Simulation summary

crystal, system, method, remark, result
the reaction TiNF3* → TiNF2* + F* on N/Ti-terminated TiN(100), -, rev-vdW-DF2, this method puts whole depositions too far uphill, energy of reaction with all species adsorbed separately 0.61 eV
reaction Ru(CH3)Cp(CO)* → RuCp(CO)* + CH3* on Ru(0001), -, rev-vdW-DF2, this method puts whole depositions too far uphill, energy of reaction with all species adsorbed separately -0.79 eV
AlH2(CH3)(ads) → AlH(CH3)(ads) + H(ads) on CoAl(110) with mixed Al/Co termination, -, optB88-vdW//rev-vdW-DF2, this method puts whole depositions too far uphill, energy of reaction with all species adsorbed separately -0.16 eV
Si(001)-2×1 with H background coverage around the reaction site and one Sb surface atom at the nearest like site not bonded to that site, "reaction Cl* + H* → HCl(g) (recombinative desorption) at neighbouring atoms of two dimers in one row (Si-Cl and Si-H), no H on Sb, 2.36 nm² surface cell", HSE06-D3(BJ)//r2SCAN+rVV10, not checked against measurements, "overall reaction energy, products separated 3.16 eV; surface reaction energy excluding product desorption 2.93 eV; energy cost of desorbing the gaseous product from the surface 0.23 eV"
dissociation of adsorbed CH3OH into adsorbed CH2OH and H on Mo(111), -, r2SCAN+rVV10//rev-vdW-DF2, not checked against measurements, energy of reaction with all species adsorbed separately -0.47 eV
HCO(ads) → CO(ads) + H(ads) on IrAl(110) with mixed Al/Ir termination, -, optB88-vdW//rev-vdW-DF2, not checked against measurements, energy of reaction with all species adsorbed separately -1.03 eV
the reaction SiI* + H* → HI* + Si* on Si-terminated IrSi(011) (axes b < a < c), -, r2SCAN+rVV10//rev-vdW-DF2, not checked against measurements; an adsorbate has partly split, energy of reaction with all species adsorbed separately 1.40 eV
a-SiO2 (4.1 OH/nm²), "reaction O-H* + HfI4 → O-HfI3* + HI at a full inhibitor layer of acetic acid (bound by AcOH + OH* → C2H3O2* + H2O; 3.4 per nm²), less one molecule per cell,, supercell area of 1.45 nm²", optB88-vdW//r2SCAN+rVV10, not checked against measurements; one patch of a glass that a learned potential made; the separated products may be too high; the slab has a lower form, ΔE_rxn (separated reactants → separated products) -0.99 eV
"amorphous Si2N2O surface model with NH2, OH and NH groups at respective areal densities of 1.7, 3.4 and 3.4 nm⁻²", "reaction O-H* + SiMe3(NMe2) → O-SiMe3* + HNMe2 (SiMe3(NMe2) = (dimethylamino)trimethylsilane), supercell area of 1.18 nm²", ωB97M-V//r2SCAN+rVV10, not checked against measurements; its edge-sharing tetrahedra may be unusually reactive; one patch of a glass that a learned potential made; the slab has a lower form, E(adsorbed products) − E(separated reactants) -1.35 eV; ΔE_rxn (separated reactants → separated products) -0.98 eV; reaction energy for desorption of the gaseous product 0.38 eV
a-Ta2O5 (4.7 OH/nm²), "reaction O-H* + Ru(EtCp)2 → O-Ru(EtCp)* + EtCpH (Ru(EtCp)2 = bis(ethylcyclopentadienyl)ruthenium) at a full inhibitor layer of acetylacetone (enol) (bound by Hacac + OH* → C5H7O2* + H2O; 3.1 per nm²), supercell area of 1.27 nm²", HSE06-D3(BJ)//r2SCAN+rVV10, not checked against measurements; one patch of a glass that a learned potential made; the slab has a lower form, E(adsorbed products) − E(separated reactants) 1.22 eV; ΔE_rxn (separated reactants → separated products) 1.61 eV
C2H6(ads) → C2H5(ads) + H(ads) on CoSi2(110) with mixed Co/Si termination, -, r2SCAN+rVV10//rev-vdW-DF2, not checked against measurements, energy of reaction with all species adsorbed separately -0.05 eV
reaction CH2CC* + O* → CHCC* + OH* on the Co(0001) surface, -, optB88-vdW//rev-vdW-DF2, not checked against measurements, energy of reaction with all species adsorbed separately 0.50 eV
unmodified (-111) face of monoclinic-phase HfO2, "etch step *Hf + *OH + HCl(g) → *Hf-Cl + H2O(g) (HCl turning OH into H2O; once the site has reacted with 1 HCl), cell area 1.31 nm²", r2SCAN+rVV10, not checked against measurements; other bonds change too, ΔE_rxn (separated reactants → separated products) -0.17 eV; desorption energy of the gaseous reaction product 0.73 eV
SiH3Cl* → SiH3* + Cl* on the Si-terminated NiSi2(111) surface, -, r2SCAN+rVV10//rev-vdW-DF2, not checked against measurements, energy of reaction with all species adsorbed separately -1.07 eV
reaction Hf(CH3NCH2)(N(CH3)2)* → Hf(N(CH3)2)* + CH3NCH2* on Si-terminated HfSi(210) (axes b < c < a), -, RPBE//rev-vdW-DF2, this method puts whole depositions too far uphill, energy of reaction with all species adsorbed separately 1.46 eV
the reaction Co(iPr-amd)2* + H* → Co(iPr-amd)* + HiPr-amd* on Co/Si-terminated CoSi(100), "HiPr-amd: N,N'-diisopropylacetamidine, iPr-amd: N,N'-diisopropylacetamidinate", optB88-vdW//rev-vdW-DF2, "this method puts whole depositions too far uphill; close to its periodic image, so may depend on the cell's size", energy of reaction with all species adsorbed separately -0.40 eV
the reaction SiHF2* → SiHF* + F* on Ir(111), -, optB88-vdW//rev-vdW-DF2, not checked against measurements, energy of reaction with all species adsorbed separately 1.10 eV
otherwise H-covered Si(001)-2×1 with unrebonded SB steps, "reaction Si2H5* + H* → SiH2* + SiH4(g) (elimination from an adsorbed fragment; the group's SiH3 leaves with the other site's H) at two neighbouring atoms of a step's edge (Si-Si2H5 and Si-H), 4.73 nm² cell", HSE06-D3(BJ)//r2SCAN+rVV10 with a ωB97M-V cluster correction, not checked against measurements, "overall reaction energy, products separated 1.23 eV; surface reaction energy excluding product desorption 2.43 eV"
reaction CHCC* → CCC* + H* on Si-terminated ZrSi2(021) (axes c < a < b), -, optB88-vdW//rev-vdW-DF2, not checked against measurements, energy of reaction with all species adsorbed separately 0.40 eV
CH2CCH2* → CH2CCH* + H* on the Al-terminated RuAl(100) surface, -, rev-vdW-DF2, not checked against measurements, energy of reaction with all species adsorbed separately 0.31 eV
otherwise H-covered Si(001)-2×1, "reaction SiH3* → SiH* + H2(g) (elimination from an adsorbed fragment; the group's H leaves with one of its own H atoms) at the two atoms of one dimer (Ge-SiH3 and Ge-H), 2.36 nm² cell", rev-vdW-DF2//r2SCAN+rVV10, not checked against measurements; other bonds change too, "overall reaction energy, products separated 1.75 eV; surface reaction energy excluding product desorption 1.69 eV; energy cost of desorbing the gaseous product from the surface 0.06 eV"
reaction Al(iPr-amd)Cl2* → Al(iPr-amd)Cl* + Cl* on Al/Ni-terminated NiAl(110), "iPr-amd: N,N'-diisopropylacetamidinate", optB88-vdW//rev-vdW-DF2, this method puts whole depositions too far uphill, energy of reaction with all species adsorbed separately 0.05 eV
Langmuir–Hinshelwood step cyclo[CH(O)CHCH2CHCHCH](a) + O(a) → cyclo[CCH(O)CHCHCHCH2](a) + OH(a) over Rh(211), -, r2SCAN+rVV10//rev-vdW-DF2, not checked against measurements; the slab's lower magnetic state isn't used, energy of reaction with all species adsorbed separately -0.68 eV
reaction Al(CH3CH(CH2)CH3)2(N(CH3)2)* → Al(CH3CH(CH2)CH3)(N(CH3)2)* + CH3CH(CH2)CH3* on Al-terminated Al3Ta(110), -, RPBE//rev-vdW-DF2, this method puts whole depositions too far uphill, energy of reaction with all species adsorbed separately -0.53 eV
dissociation of adsorbed SiCl3N(CH3)2 into adsorbed N(CH3)2 and SiCl3 on the Si-terminated (112) surface of tetragonal MoSi2, -, rev-vdW-DF2, not checked against measurements, energy of reaction with all species adsorbed separately -0.83 eV
the reaction Al(Me-amd)(CH3)* → Al(CH3)* + Me-amd* on Al/Sc-terminated Al3Sc(111), "Me-amd: N,N'-dimethylacetamidinate", RPBE//rev-vdW-DF2, this method puts whole depositions too far uphill, energy of reaction with all species adsorbed separately 0.41 eV
Al(CH3)2I* fragmentation step giving Al(CH3)I* + CH3* on an Cu(111) slab, -, optB88-vdW//rev-vdW-DF2, this method puts whole depositions too far uphill; a bond is so stretched that an adsorbate may be little more than its pieces, energy of reaction with all species adsorbed separately 0.52 eV
clean C54-TiSi2(001) surface, "reaction C2H3O2* → C2H3O* + O* at a full inhibitor layer of acetic acid (bound by AcOH → C2H3O2* + H*; 3.2 per nm²), supercell area of 1.57 nm²", rev-vdW-DF2//r2SCAN+rVV10, r2SCAN+rVV10 missed its lab check on layers' densities and losses; the products may lie far above their lowest places; the slab has a lower form, "energy change of reaction, with the products still adsorbed 0.11 eV"
"Si3N4 (amorphous, surface F: 4.3 nm⁻², surface NH: 4.3 nm⁻²)", "etch step F2(g) → F (on a further H) + F (on a further N), with the surface's N-H parted, which frees HF (the first reaction of F2 near the Si-N back bond of (*N)SiF3; once the site has reacted with 2 HF), at a site with one Si that starts bonded to F at 1.57, F at 1.58, F at 1.58 and N at 1.67 Å, 1.16 nm² cell", rev-vdW-DF2//r2SCAN+rVV10, "not checked against measurements; its edge-sharing tetrahedra may be unusually reactive; one patch of a glass that a learned potential made; one site of one small amorphous model; the surface is metastable, as it has a lower form", energy of the product state with respect to the non-interacting reactants -1.48 eV
"H-covered 4H-SiC(000-1) with bilayer steps, apart from the reacting sites", "reaction H(g) + CH3* → CH4(g) (abstraction by a radical) at a surface Si atom at a step's edge, H* on an Si next to the site, 2.62 nm² cell", HSE06-D3(BJ)//r2SCAN+rVV10, not checked against measurements, ΔE_rxn from the separated reactants to the separated products -0.98 eV
reaction Ru(CH3C(O)CC(CH3)O)(acac)(CO)2* → Ru(acac)(CO)2* + CH3C(O)CC(CH3)O* on Ru/Si-terminated CsCl-type RuSi(110), acac: acetylacetonate, rev-vdW-DF2, this method puts whole depositions too far uphill, energy of reaction with all species adsorbed separately -1.03 eV
"α-phase Al2O3(0001) surface after hydroxylation, with an areal density of bridging OH of 15.3 nm⁻²", "reaction O-H* + SiH(NMe2)3 → O-SiH(NMe2)2* + HNMe2 (first ligand exchange), surface supercell of 1.37 nm²", r2SCAN+rVV10, not checked against measurements, "ΔE_rxn from the separated reactants to the separated products -0.90 eV; energy of the adsorbed products relative to the separated reactants, before desorption -1.13 eV; energy cost of desorbing the gaseous product from the surface 0.23 eV"